Computed values

1. Ru(101̄0) at a terrace loading of 6.5 Cl/nm², etch step *RuCl3 + *Cl → RuCl4(g) (the Ru is an adatom, and takes Cl from the terrace), cell area 0.92 nm²: r²SCAN+rVV10 (remark: not checked against measurements; its electronic state is in doubt; r2SCAN+rVV10's magnetism here may be an artefact) ΔE‡ 0.51 eV, reverse activation barrier relative to the adsorbed products 0.39 eV
2. otherwise adsorbate-free InP(001)-2×4 with cation–anion mixed dimers, reaction AsH2C(CH3)3(g) + Cl* → AsHC(CH3)3* + HCl(g) (exchange with a surface group; the molecule's H atom bonds to the surface group's Cl atom, and the rest of the molecule stays on the surface) at a surface In atom, next to one H-capped P atom, supercell area 2.77 nm²: r²SCAN+rVV10 (remark: not checked against measurements; a higher saddle may lie on the way; the barrier may be largely the molecule's release from another site) energy barrier relative to the adsorbed reactants 1.80 eV, transition-state energy relative to the separated reactants 0.86 eV, activation barrier for the reverse reaction, starting from the adsorbed products 0.08 eV, overall energy barrier including desorption (largest rise from any state to a subsequent one) 1.95 eV
3. Si₃₂P₄O₇₄ supercell representing PSG with Si/P = 8, reaction P=O + H2 → P(H)-OH of one molecule with one P=O bond, at the bond giving the lowest saddle point located: rev-vdW-DF2 on r²SCAN+rVV10 geometries (remark: barely checked against measurements; the glass is a bond-switching model; probably about 0.2 eV too low, to judge by coupled cluster on molecules) E_act with respect to the molecule's most favorable state next to the bond 1.58 eV
4. (101) face of α-cristobalite (SiO₂) bearing 4.9 single silanols (≡Si–OH) per square nanometre, reaction Ge-O-H* + LaCp3 → Ge-O-La(C5H5)2* + CpH (next cycle's ligand exchange; following O-H* + GeCl4 → O-GeCl3* + HCl and then O-GeCl3* + H2O → O-GeCl2(OH)* + HCl and then O-GeCl2(OH)* + H2O → O-GeCl(OH)2* + HCl and then O-GeCl(OH)2* + H2O → O-Ge(OH)3* + HCl; the grafted Ge is bonded to one O of the surface), simulation cell of area 1.63 nm²: RPBE//r²SCAN+rVV10 (remark: r2SCAN+rVV10 missed its lab check on barriers) energy barrier relative to the adsorbed reactants 0.56 eV, transition-state energy relative to the separated reactants 0.65 eV, activation barrier for the reverse reaction, starting from the adsorbed products 0.52 eV, overall energy barrier including desorption (largest rise from any state to a subsequent one) 0.65 eV
5. H-terminated Ge(111) (one H per surface Ge atom), etch step (*Ge)3GeH + MeOH(g) → (*Ge)3Ge(OCH3) + H2(g) (MeOH replacing H), in-plane cell area of 1.25 nm²: HSE06-D3(BJ)//r²SCAN+rVV10 (remark: r2SCAN+rVV10 missed its lab check on barriers) activation barrier relative to the adsorbed reactants 1.76 eV, transition-state energy relative to the separated reactants 1.55 eV, E_a,rev (from adsorbed products) 1.65 eV, overall energy barrier (largest increase from any state to a subsequent one, including desorption) 1.76 eV
6. glassy Zn₂SiO₄, reaction Si-O + NH3 → Si-NH2 + H-O of one molecule with one Si-O bond, mean value for 3 representative bonds: r²SCAN on r²SCAN+rVV10 geometries (remark: barely checked against measurements; a learned potential made the glass; probably about 0.2 eV too low, to judge by coupled cluster on molecules; the search is unsure in glasses with a metal; at some sites the attacked bond doesn't fully break; includes the molecule's move from another atom, where it may react more easily; at some sites a higher saddle may lie on the way) E_act with respect to the molecule's most favorable state next to the bond 1.59 eV
7. hydroxylated m-HfO₂(001) (7.6 bridging OH nm⁻²), reaction O-Zr(C5H5)(NMe2)2* + H2O → O-Zr(C5H5)(NMe2)(OH)* + HNMe2 (co-reactant's ligand exchange; following O-H* + ZrCp(NMe2)3 → O-Zr(C5H5)(NMe2)2* + HNMe2; the grafted Zr is bonded to two O and one OH of the surface), simulation cell of area 1.06 nm²: RPBE//r²SCAN+rVV10 (remark: r2SCAN+rVV10 missed its lab check on barriers; a higher saddle may lie on the way; the barrier may be largely the molecule's release from another site) energy barrier relative to the adsorbed reactants 0.84 eV, transition-state energy relative to the separated reactants 0.63 eV, activation barrier for the reverse reaction, starting from the adsorbed products 1.17 eV
8. bare Nb(110), reaction Ti(NMe2)4 → Ti(NMe2)3* + NMe2* (dissociative adsorption), 1.23 nm² cell: rev-vdW-DF2//r²SCAN+rVV10 (remark: r2SCAN+rVV10 missed its lab check on barriers; its electronic state is in doubt) activation barrier relative to the adsorbed state 0.46 eV, transition-state energy relative to the separated reactants -2.09 eV, reverse barrier 0.06 eV, max(E_j − E_i) over all states i and later states j of the reaction path 0.46 eV
9. W(110), with half a layer of O in threefold hollows (2×1), etch step *W + *OH + HBr(g) → *W-Br + H2O(g) (HBr turning OH into H2O; once the site has reacted with 1 HBr), 1.13 nm² cell: rev-vdW-DF2//r²SCAN+rVV10 (remark: not checked against measurements; a barrierless path may exist; a higher saddle may lie on the way; a lower path may exist; other bonds change too; the saddle covers only a later part of the step; the saddle covers only part of the step) activation barrier relative to the adsorbed state 0.31 eV, transition-state energy relative to the separated reactants -0.18 eV, reverse activation barrier relative to the adsorbed products 0.97 eV, overall barrier including desorption (largest rise from any state to a later one) 0.59 eV
10. TiN(111), with a full layer of NH in the places of the next N, reaction N-H* + WF6 → N-WF5* + HF (first ligand exchange), 0.93 nm² cell: r²SCAN+rVV10 (remark: this method missed its lab check on barriers; a higher saddle may lie on the way; a lower path may exist) activation barrier relative to the adsorbed state 1.66 eV, transition-state energy relative to the separated reactants 0.42 eV
11. ScF3(100) at its sixfold site, ligand transfer F* + AlCl(CH3)2 → CH3* + AlFCl(CH3), which hands CH3 to a top Sc atom (originally bonded to 6 F), 1.62 nm² cell: HSE06-D3(BJ)//r²SCAN+rVV10 (remark: r2SCAN+rVV10 missed its lab check on barriers; a higher saddle may lie on the way) activation barrier relative to the initial state 0.70 eV, transition-state energy relative to the separated reactants -1.53 eV, reverse barrier (from the adsorbed state) 0.63 eV
12. GaN(101̄0) passivated with one NH₂ group per top-layer Ga and one H atom per top-layer N, reaction N-Ga(NMe2)2* + NH3 → N-Ga(NH2)(NMe2)* + HNMe2 (co-reactant's ligand exchange; following N-H* + Ga(NMe2)3 → N-Ga(NMe2)2* + HNMe2; the grafted Ga is bonded to one NH and one NH2 of the surface), simulation cell of area 0.99 nm²: HSE06-D3(BJ)//r²SCAN+rVV10 (remark: r2SCAN+rVV10 missed its lab check on barriers; a higher saddle may lie on the way) energy barrier relative to the adsorbed reactants 0.82 eV, transition-state energy relative to the separated reactants 0.17 eV, activation barrier for the reverse reaction, starting from the adsorbed products 0.32 eV
13. hydroxylated bixbyite In2O3(111), with 3.4 bridging OH per nm², reaction O-GaMe2* + H2O → O-GaMe(OH)* + CH4 (co-reactant's ligand exchange; following O-H* + GaMe3 → O-GaMe2* + CH4; the grafted Ga is bonded to one O and one OH of the surface), 1.78 nm² cell: RPBE//r²SCAN+rVV10 (remark: r2SCAN+rVV10 missed its lab check on barriers; the barrier may be largely the molecule's release from another site) ΔE‡ (largest minimum-to-saddle-point energy rise) 1.34 eV, transition-state energy relative to the separated reactants 0.91 eV, reverse activation energy, taken as the largest rise from a minimum to a saddle point 0.78 eV
14. glassy ZrSiO₄, reaction Zr-O + NH3 → Zr-NH2 + H-O of one molecule with one Zr-O bond, one typical site: 2.24 Å bond, attacked Zr with 6 O neighbors, leaving O with 1 Si and 2 Zr neighbors, angles to the bond 106° and 129°: rev-vdW-DF2 on r²SCAN+rVV10 geometries (remark: barely checked against measurements; a learned potential made the glass; other bonds change too; probably about 0.2 eV too low, to judge by coupled cluster on molecules; the search is unsure in glasses with a metal; includes the molecule's move from another atom, where it may react more easily; the attacked bond doesn't fully break) E_act with respect to the molecule's most favorable state next to the bond 3.47 eV
15. β-phase Si₃N₄(0001) at coverages of 6.0 NH₂ nm⁻² and 6.0 NH nm⁻², reaction N-H* + BMe3 → N-BMe2* + CH4 (first ligand exchange), simulation cell of area 1.50 nm²: HSE06-D3(BJ)//r²SCAN+rVV10 with a CCSD(T) cluster correction (remark: r2SCAN+rVV10 missed its lab check on barriers) energy barrier relative to the adsorbed reactants 1.70 eV, transition-state energy relative to the separated reactants 0.74 eV, activation barrier for the reverse reaction, starting from the adsorbed products 2.38 eV, overall energy barrier including desorption (largest rise from any state to a subsequent one) 1.70 eV
16. Si(100)-(2×1), with one Cl on each dimer atom, etch step FNO(g) → F (held as an anion, near the surface but with no covalent bond to it) + NO (near the surface, with no covalent bond to it), with none of the surface's bonds parted, where the NO is held as a cation (the first reaction of FNO near the Si-Si back bond of (*Si)2(*SiCl)SiCl), 1.18 nm² cell: r²SCAN+rVV10 (remark: this method missed its lab check on barriers; a lower path may exist; another bond may react more easily; the saddle may be that of another motion) activation barrier relative to the adsorbed reactants 0.04 eV, transition-state energy relative to the separated reactants -0.18 eV, reverse barrier 0.08 eV, overall forward barrier (maximum energy rise between any two states in reaction order) 0.04 eV
17. amorphous Al2SiO5, reaction Al-O + NH3 → Al-NH2 + H-O of one molecule with one Al-O bond, at the bond with the lowest transition state found: PBE0-D3(BJ) on r²SCAN+rVV10 geometries (remark: barely checked against measurements; a learned potential made the glass; probably about 0.2 eV too low, to judge by coupled cluster on molecules; the search is unsure in glasses with a metal; the attacked bond doesn't fully break; includes the molecule's move from another atom, where it may react more easily) E_act with respect to the molecule's most favorable state next to the bond 1.36 eV
18. hydroxylated wurtzite ZnO(10-10), with 3.0 terminal OH, 3.0 bridging OH and 3.0 H2O per nm², etch step *Zn + *OH + HF(g) + H2O(g) → *Zn-F + H2O(g) + H2O(g) (HF turning OH into H2O, with H2O as the proton's relay), 1.34 nm² cell: HSE06-D3(BJ)//r²SCAN+rVV10 (remark: not checked against measurements) activation barrier relative to the adsorbed reactants 0.35 eV, transition-state energy relative to the separated reactants -0.96 eV, E_a,rev (from adsorbed products) 0.28 eV, overall energy barrier (largest increase from any state to a subsequent one, including desorption) 1.00 eV
19. otherwise clean AlN(10-10), reaction SiH4(g) + NH2* → NH(SiH3)* + H2(g) (exchange with a surface group; the two bonds swap partners) at a surface Al atom, a neighbouring N bears H, 1.23 nm² cell: HSE06-D3(BJ)//r²SCAN+rVV10 (remark: not checked against measurements; other bonds change too) activation barrier relative to the adsorbed state 1.62 eV, transition-state energy relative to the separated reactants 0.80 eV, E_a,rev (from adsorbed products) 2.05 eV
20. clean InP (110) facet, reaction As (adatom) + P (top layer) → As (top layer) + P (adatom) (an adatom's exchange into the top layer), surface supercell of 1.47 nm²: HSE06-D3(BJ)//r²SCAN+rVV10 (remark: not checked against measurements) forward reaction barrier, E_a,fwd 0.67 eV, reverse barrier 0.52 eV
21. Si0.5Ge0.5(100)-(2×1), with one H on each dimer atom, etch step (*Ge)(*Si)GeF2 + HF(g) → (*Ge)GeF3 + *SiH (HF breaking the Ge-Si back bond; once the site has reacted with 1 HF), at the Ge that starts bonded to F at 1.75, F at 1.77, Si at 2.39 and Ge at 2.43 Å, whose 2.39 Å bond breaks, 1.22 nm² cell: RPBE//r²SCAN+rVV10 (remark: r2SCAN+rVV10 missed its lab check on barriers; one random arrangement of the alloy) activation barrier relative to the adsorbed reactants 1.84 eV, transition-state energy relative to the separated reactants 1.78 eV, reverse barrier 1.69 eV
22. bare amorphous Al2O3, ligand transfer O* + CF4 → O-CF3* + F*, which hands F to a top Al atom (originally bonded to 3 O), 1.11 nm² cell: r²SCAN+rVV10 (remark: not checked against measurements; one patch of a glass that a learned potential made) activation barrier relative to the adsorbed state 1.47 eV, transition-state energy relative to the separated reactants 1.15 eV, reverse barrier 3.63 eV, largest cumulative energy rise between any state and a later one on the reaction pathway 1.47 eV
23. HfF₄(100) surface, ligand transfer F* + CH3COOH → CH3COO* + HF, which hands CH3COO to a top Hf atom (originally bonded to 6 F), cell area 1.52 nm²: r²SCAN+rVV10 (remark: this method missed its lab check on barriers) activation barrier relative to the adsorbed state 1.15 eV, transition-state energy relative to the separated reactants -0.76 eV, reverse activation barrier relative to the adsorbed products 0.30 eV
24. otherwise bare β2(2×4)-reconstructed GaAs(001) surface, reaction PH3(g) + Cl* → PH2* + HCl(g) (exchange with a surface group; the molecule's H atom bonds to the surface group's Cl atom, and the rest of the molecule stays on the surface) at a surface Ga atom at the trench's edge, As-H at a neighbouring site, 2.55 nm² periodic surface cell: RPBE//r²SCAN+rVV10 (remark: not checked against measurements; a higher saddle may lie on the way; the barrier may be largely the molecule's release from another site) activation barrier relative to the adsorbed state 1.93 eV, transition-state energy relative to the separated reactants 1.70 eV, E_a,rev (from adsorbed products) 0.45 eV